Crystal  Space group  Method  Remark  Energy of mixing from CaCu2O3 and CdCu2O3 in the Pmmn structure [meV/atom]
orthorhombic CaCdCu4O6  Pmm2, no. 25  WC  doubtful: it includes the strain energy of another functional's geometry  1.501